Calculated properties

With RPBE//rev-vdW-DF2, we obtain for cleavage of Al(C₂H₅)I₂* into Al(C₂H₅)I* + I* on a D0₂₃ ZrAl₃(110) slab terminated by Al an activation barrier from the adsorbed reactant of 0.07 eV and an energy of the transition state relative to the gas-phase reactant of -1.04 eV.
Calculations on P42/nmc tetragonal HfO₂ containing 6.25% barium and 12.5% tantalum on the metal sites (cell and ions relaxed to zero stress, single Hf₂₆Ta₄Ba₂O₆₄ SQS cell) with r2SCAN+rVV10 (remark: the tetragonal cell is distorted, and is tetragonal only on average) yield a mean Bader charge of Ta of 3.02 e, a mean Bader charge of Hf of 2.73 e, a mean Bader charge of Ba of 1.55 e and a mean Bader charge of O of -1.35 e.
Calculations on a Mg atom (bonded to 6 C, and to N of the surface) of intact adsorbed MgCp2 on clean TiN(100) surface (θ = 0.86 nm⁻²) with r2SCAN+rVV10 (remark: partly dissociated, with a bond stretched by over 18%) yield a shortest bond length Mg-C of 2.33 Å, a longest bond length Mg-C of 2.39 Å, a bond length Mg-N (to the surface) of 2.07 Å and a height above the adsorbate-free surface's top heavy atom of 2.2 Å.
With RPBE at r2SCAN's lattice, we obtain for interstitial H complexed with interstitial H in alpha-tin(II) oxide (space group P4/nmm) (charge +2, C1 symmetry, local vibrational mode: the highest of 6, mainly a stretch of O-H) (remark: the structure may be metastable in r2SCAN) a harmonic wavenumber of 3334 cm-1.
Calculations on a polar Pca2_1 Hf₀.₅Zr₀.₅O₂(001) slab between the Ta faces of two TaN(111) electrodes shorted together (8 cation planes thick, ordered alloy, rock-salt TaN strained to fit the film, abrupt single-domain model, polarization counted from cubic fluorite, with 1 O removed for each outermost cation at its top interface, at the top electrode) with r2SCAN+rVV10 (remark: this method missed its lab check; an electrode reconstructed; includes any change in the interface's bonding) yield a change in the electron barrier on polarization switching (pointing away from the electrode minus toward it) of 1.03 eV and an effective screening length of 0.086 Å.
Calculations on the wet-etch step in which aqueous OH⁻ breaks the Ge-O bond of the GeO₂ cluster model Ge(OH)₃-OGe(OH)₃ (4 extra explicit H2O, [etchant] = 1 M, associative pathway) with r2SCAN-D4/SMD//B3LYP-D4 (remark: this method missed its lab check; the change with temperature is unreliable) yield a log10 of the Eyring rate per bond in s⁻¹ (80 °C, 1 mol/L of etchant) of 8.1.
Calculations on V_O near the interface of orthorhombic HfO₂ with its (100) face on amorphous SiO₂ (2-coordinated site (all Si) in amorphous SiO₂, 3.0 Å away from interface 1) with DFT-HSE06 (remark: one site in one model) yield a net spin moment (charge state 0) of 0.00 μB and a shortest distance across the vacancy, Si-Si (charge state 0) of 2.38 Å.
With r2SCAN on HSE06 geometries, we obtain for Ga-site Zn complexed with Ga-site Ti in β-gallium sesquioxide (charge +1, spin 1/2, on the Ga site with 4 O at a mean 1.84 Å and the Ga site with 6 O at a mean 2.00 Å, about C1 symmetry, nucleus: Zn with 4 O at 1.90 to 1.99 Å, part of the defect, 1.99 Å from the atom with the most spin) a quadrupole coupling eQVzz/h of ⁶⁷Zn of 20.2 MHz and a net spin on the atom (in its Voronoi cell) of 0.009 electrons.
With transition-state theory with Eckart tunneling on ωB97M-V//ωB97X-D3(BJ), we obtain for the gas-phase oxidative addition Ru(chd)(CO)2 + H2S → RuH(chd)(SH)(CO)2 (chd: 1,3-cyclohexadiene) (remark: this method missed its lab check on rates; overstated, as the saddle lies below the reactants; may be far slower at low pressure) a log10 of the rate constant in cm³ molecule⁻¹ s⁻¹ (100 °C, high-pressure limit) of -10.3, a log10 of the rate constant in cm³ molecule⁻¹ s⁻¹ (200 °C, high-pressure limit) of -11.1, a log10 of the rate constant in cm³ molecule⁻¹ s⁻¹ (300 °C, high-pressure limit) of -11.5 and a log10 of the rate constant in cm³ molecule⁻¹ s⁻¹ (400 °C, high-pressure limit) of -11.8.
Calculations on an O vacancy with one H 2.1 Å away (charge 0; as H on metal; the missing O was bonded to 1 Ga and 3 Zn; the metals nearest to the vacant site are Ga at 1.7 Å, Zn at 2.1 Å, Zn at 2.4 Å, Zn at 2.4 Å and Zn at 3.3 Å) in amorphous Ga-Zn-O with Ga:Zn = 1:2 with HSE06 on r2SCAN geometries (remark: not checked against measurements; a learned potential made the glass; it may ionize in a larger cell; this form is never the stable one in HSE06) yield a standard deviation of the whole ESR pattern from In, Ga and H hyperfine splittings of 118.2 mT, a standard deviation of the whole ESR pattern from In, Ga and H hyperfine splittings (without the nucleus that adds most) of 4.7 mT and a participation ratio of the spin (as a share of a cell of about 160 atoms) of 0.031.
With optB88-vdW//rev-vdW-DF2, we obtain for the reaction SiH4* → SiH3* + H* on Si/Ti-terminated Ti5Si3(0001) (remark: the same calculation in rev-vdW-DF2 missed its lab check; the program warned about an electronic state; it probably has a faster way to split) an activation barrier from the adsorbed reactant of 0.43 eV and an energy of the transition state relative to the gas-phase reactant of -1.84 eV.
With rev-vdW-DF2, we obtain for a stack of α-In2Se3-type In2S3 (fourfold side down), α-In2Se3-type In2S3 (fourfold side up) and α-In2Se3-type In2S3 (fourfold side up) (bottom to top) in AbBcA BaCcB CbAaC stacking (sites lettered from the bottom, anions in capitals) (remark: not checked against measurements; rough, as the gap is nearly or fully closed; this method probably binds layers somewhat too strongly) an interlayer binding energy (per interface) of 16.52 meV/Å².
Calculations on Cl interstitial migration in Nb₄N₃ (space group I4/mmm) (chlorine substitutes for and ejects a lattice nitrogen atom during migration, along [001], where diffusion is fastest) with r2SCAN+rVV10 + harmonic transition-state theory on rescaled r2SCAN geometries and vibrations (remark: not checked against measurements; the small cell strains the saddle, raising its energy; a lower path may have been missed; most of the impurity would be trapped at vacancies, so a measured diffusivity would be lower) yield a log10 of the diffusivity in m²/s (100 °C) of -62.1, a log10 of the diffusivity in m²/s (400 °C) of -36.9, a log10 of the diffusivity in m²/s (800 °C) of -25.2, an activation energy of diffusion (Arrhenius slope at 400 °C) of 4.19 eV and a log10 of the diffusion prefactor D0 in m²/s (400 °C) of -5.5.
Calculations on an ordered monolayer of the carboxylic acid C12H24O2 (R-COOH → RCOO* + H*, R = undecyl, H* on a surface anion) on pristine AlN(101̄0) (Γ = 3.24 molecules nm⁻², 1/cell) with rev-vdW-DF2 yield a number of gauche bonds in the tails of 0 per cell, a mean number of bonds to the surface of 2 per molecule and a mean bond length from the molecule's O to the surface's Al of 1.89 Å.
Calculations on an O atom (bonded to 2 Ga and 1 Zn; 3.66 Å from the defect) at an O vacancy (charge 0; the missing O was bonded to 1 Ga and 3 Zn; nearest metals Ga at 1.4 Å, Zn at 1.7 Å, Zn at 1.8 Å, Zn at 2.5 Å and Zn at 3.5 Å) in amorphous In-Ga-Zn oxide (In:Ga:Zn = 1:3:6) with DFT-r2SCAN (remark: not checked against measurements; a learned potential made the glass; with the core hole its sign may differ) yield an initial-state O 1s binding-energy shift (relative to its element's mean in the defect-free film) of 0.26 eV and an initial-state O 1s binding-energy shift (relative to the same atom without the defect) of -0.21 eV.
Calculations on the reaction Mo((CH3)3CN)2Cl2(g) + chd(g) → Mo(s) + C6H6(g) + 2 CH3C(CH2)CH3(g) + H2(g) + N2(g) + 2 HCl(g) (chd: 1,3-cyclohexadiene) with RPBE//rev-vdW-DF2 (remark: this method missed its lab check, putting depositions too far uphill) yield an electronic reaction energy of 1.86 eV, a reaction free energy with each gas at 1 bar (200 °C) of -2.14 eV, a reaction free energy with each gas at 1 bar (300 °C) of -2.84 eV and a reaction free energy with each gas at 1 bar (400 °C) of -3.55 eV.
Calculations on the reaction Pt(Cp)* → Pt* + (Cp)* on Pt(111) with harmonic transition-state theory on rev-vdW-DF2 (remark: this method missed its lab check on barriers) yield a log10 of the forward rate constant in s⁻¹ (200 °C) of 6.5, a log10 of the forward rate constant in s⁻¹ (300 °C) of 7.3, a log10 of the forward rate constant in s⁻¹ (400 °C) of 7.8 and a log10 of the backward rate constant in s⁻¹ (300 °C, per site at unit coverages) of 9.1.
Calculations on the aqueous cleavage of the Sn-O bond of Sn(OH)3-OSn(OH)2CH3 (a cluster model of a tin-oxo resist) by F⁻ (alternative path (not the lowest found) with the incoming ligand adding to the metal first, 3 extra explicit waters, 1 M etchant) with r2SCAN-D4/SMD//B3LYP-D4 (remark: this method missed its lab check; the metal has fewer neighbors than in many solids, so may react far more easily than its film; the metal may hold too few waters; ωB97M-V's barriers on metals are below measured ones; forms with a further bridge, which can be much lower, were left out) yield a Gibbs energy barrier at 25 °C (largest rise from the reactants or any minimum reached first) of 50.1 kJ/mol.
With r2SCAN-D4//ωB97X-D3(BJ), we obtain for gaseous PtCp2 (name: bis(cyclopentadienyl)platinum) an adiabatic ionization energy of 5.96 eV.
Calculations on Hf-site Si complexed with Hf-site Nb in baddeleyite-type hafnium(IV) oxide (minimum-energy configuration at every charge state) with DFT-HSE06 (remark: not checked against measurements) yield a transition level above valence band (+1/0) of 4.06 eV, a pressure coefficient of the transition level's height above the valence band (+1/0) of 23 meV/GPa and a pressure coefficient of the transition level's depth below the conduction band (+1/0) of -22 meV/GPa.
With DFT-HSE06, we obtain for Tc on Si's site in zinc-blende SiGe (space group F-43m) (an ordered alloy, charge 0, spin 1/2, about D2d symmetry, nucleus: Si with 4 Ge at 2.40 to 2.41 Å, 3.93 Å from the atom with the most spin, mean of 8 alike) (remark: the isotropic part lacks core polarization) a principal ²⁹Si hyperfine value (smallest in size) of -1.96 MHz, a principal ²⁹Si hyperfine value (middle in size) of -2.21 MHz and a principal ²⁹Si hyperfine value (largest in size) of -2.94 MHz.
With DFT-r2SCAN, we obtain for a Zn atom (bonded to 4 O; 3.79 Å from the defect) at interstitial H (charge +1; as a hydroxyl; nearest metals Zn at 2.3 Å, Zn at 2.4 Å, Zn at 2.8 Å, Zn at 2.8 Å and Zn at 2.8 Å) in amorphous In-Zn oxide (In:Zn = 1:5) (remark: such values missed their lab check; a learned potential made the glass) a quadrupole coupling C_Q of ⁶⁷Zn of -18.9 MHz and a field-gradient asymmetry η of 0.67.
Calculations on Zr single atom on a free-standing 1H-MoSe₂ monolayer with a single O-for-Se substitution in the top Se layer with r2SCAN+rVV10 (remark: not checked against measurements; the top is a crossing of two electronic states; a trap on the path costs more to leave; from below, a trap on the path costs more to leave; the highest hop lies on one face, not in the crossing) yield a barrier to pass through the sheet from where it lands (from above) of 1.43 eV and a barrier to pass through the sheet from where it lands (from below) of 0.18 eV.
With DFT-r2SCAN, we obtain for an O atom (bonded to 2 In and 1 Zn at 1.90 to 2.17 Å) in amorphous In-Ga-Zn-O (In:Ga:Zn = 5:1:6) (defect-free, melt-quenched sample 5) (remark: such values missed their lab check; a learned potential made the glass) a quadrupole coupling C_Q of ¹⁷O of 5.80 MHz and a field-gradient asymmetry η of 0.54.
Calculations on a Ga atom (bonded to 4 O; 3.78 Å from the defect) at an O vacancy with one H 3.1 Å away (charge -1; as H on metal; the missing O was bonded to 1 In, 2 Ga and 1 Zn; the metals nearest to the vacant site are Zn at 1.6 Å, In at 2.0 Å, Ga at 2.3 Å, In at 3.2 Å and Ga at 3.4 Å) in InGaZnO₄ in a low-density amorphous state at 5.24 g/cm³ with LAK on r2SCAN geometries (remark: such values missed their lab check; a learned potential made the glass; it may ionize in a larger cell; metals trap two of the electrons, and in HSE06 such forms are almost never as stable as charge +1) yield a quadrupole coupling C_Q of ⁷¹Ga of 13.7 MHz.
Calculations on Pt_2/β-Si₃N₄(101̄0), NH₂ density 4.5 nm⁻², NH density 4.5 nm⁻² (most stable structure located, not reacted with the substrate) with HSE06+D3(BJ)//r2SCAN+rVV10 (remark: the same calculation in r2SCAN+rVV10 missed its lab check; an atom lies within the surface; may include a change of the surface itself; a lower flat form between the capping groups may have been missed) yield a binding energy per atom against isolated adatoms (positive if bound) of 0.31 eV and an energy to detach one atom as an isolated adatom of 0.61 eV.
With r2SCAN+rVV10, we obtain for a Cl atom (in Cl3Hf; bonded to Hf; one of 3 alike) of reacted HfCl4 (split into Cl3HHfO (with OH from the slab, on O) and Cl (on Ge)) on dimerized Ge(100) (2×1) fully covered by OH/H pairs, one per dimer, with the OH groups in line along one side of the row (θ = 0.78 nm⁻²) (remark: other products may be lower) a bond length Cl-Hf of 2.36 Å and a height above the adsorbate-free surface's top heavy atom of 2.9 Å.
With DFT-r2SCAN, we obtain for an O atom (bonded to 2 Ga and 1 Zn; 3.08 Å from the defect) at an O vacancy with one H 2.5 Å away (charge +1; as H on metal; the missing O was bonded to 3 Ga; the metals nearest to the vacant site are Ga at 1.8 Å, Ga at 2.2 Å, Ga at 2.3 Å, Zn at 2.8 Å and Ga at 3.1 Å) in amorphous In-Ga-Zn oxide (In:Ga:Zn = 1:4:1) (remark: not checked against measurements; a learned potential made the glass; without the cell's charged background, about 0.2 eV higher per unit of positive charge; with the core hole its sign may differ) an initial-state O 1s binding-energy shift (relative to its element's mean in the defect-free film) of 0.13 eV and an initial-state O 1s binding-energy shift (relative to the same atom without the defect) of -0.12 eV.
With HSE06//r2SCAN+rVV10, we obtain for 4H-SiC(0001):H (one H per top Si atom) following adsorption of 3.1 HCl per square nanometre (0.98 nm² surface cell) (remark: a rebuilt layer, which a real surface needn't reach; on the hexagonally stacked one of this polytype's two terraces; r2SCAN+rVV10 missed its lab check on level shifts) a shift of the vacuum level from the unmodified surface (against the potential deep in the slab) of 0.13 eV.
With DFT-r2SCAN, we obtain for V_O containing one H in amorphous In_3W_1Zn_2O_x (H attached to both Zn (1.72 Å) and In (1.89 Å), 2.60 Å from the closest O, charge state q = -1) (remark: a learned potential made the glass; this method's wavenumbers just missed their lab check) a highest harmonic wavenumber of H of 1250 cm-1 and a Bader charge of H of -0.43 e.
Calculations on O_i near the a-Al₂O₃/a-In₃GaZn₂O₈ interface (depth 1.4 Å in a-Al₂O₃ from interface 2, q = +2: 1 Al and 2 O neighbours, q = -2: 3 Al and 1 In neighbours) with DFT-HSE06 (remark: one site in one model; the glass itself may hold the carrier; this method missed its lab check; includes rebonding) yield a vertical level above valence band of amorphous In3GaZn2O8 (charge +1 to 0) of 2.65 eV, a relaxation energy after the vertical transition (charge +1 to 0) of 2.48 eV and a mass-weighted displacement ΔQ between the charge states (+1/0) of 9.9 amu^½ Å.
With r2SCAN+rVV10, we obtain for a single adsorbed aluminum atom on (111)-oriented rhodium strained 1.5% in biaxial tension (remark: not checked against measurements; the slab's magnetism may be an artefact) a hopping diffusion barrier in the easiest direction of 0.231 eV.